Simulation summary

[vdW-DF2] Zr4NbZn5 (P4/mmm, no. 123), V_Zn (q = 0) (site 1 of 3), 40-atom simulation cell: density of states within about 0.4 eV of the Fermi energy = 0.751 states/eV per atom
[PBEsol+DMFT] Ca2Fe2Ge2N (C2/m), (010) surface, 3.9 Å film: maximum long-time d-shell magnetic moment in the paramagnetic phase = 0.797 Bohr magnetons, highest instantaneous on-site magnetic moment of the d electrons = 1.945 Bohr magnetons, quasiparticle mass renormalization = 1.791
[DFT (r2SCAN)] RuRh2Pd (R-3m, no. 166): cell parameter a = 2.697 Å, unit-cell parameter c = 26.57 Å, theoretical density = 12.30 g/cm^3, mean nearest-neighbour distance = 2.652 Å, shortest nearest-neighbor distance = 2.637 Å
[HSE06+D3(BJ)] HfSeTe (Cm, no. 8), two-dimensional structure, 1-layer slab: calculated minimum vertical band gap = 0.492 eV
[DFT (r2SCAN)] Y3ScAl4 (P4/mmm): cell volume per atom = 22.3 A^3/atom
[hybrid DFT (HSE06)] ZrTa2Ru4Ga (C2/m, no. 12) (remark: doubtful: it includes the strain energy of another functional's geometry): mixing energy relative to Zr3Ru4Ga and Ta3Ru4Ga in the R-3m structure = -22.64 meV atom⁻¹
[DFT (PBEsol)] Nb3CrAl2C2 (P3m1, no. 156), V_C (q = 0) (next to 6 Nb), 32-atom simulation cell: density of states within about 0.4 eV of the Fermi energy = 0.514 states/eV per atom
[DFT (r2SCAN)] Ca4BiTe2I (I4/mmm, no. 139): formation energy per atom = -1.67 eV atom⁻¹
[HSEsol] ZrTiPdIn (P4mm, no. 99), (110) face, 6.4 Å slab: density of states within about 0.2 eV of the Fermi energy = 0.483 states/eV per atom
[r2SCAN+D3(BJ)] Cs2MoOCl5 (I4mm, no. 107), (100) face, 3.6 Å slab: ionisation energy = 5.73 eV
[BLYP] ordered In0.5Al0.5Cl3, two-dimensional structure: electron affinity = 3.78 eV
[hybrid DFT (HSE06)] ScIrBi (F-43m, no. 216), (110) face, 11.3 Å slab: workfunction = 3.99 eV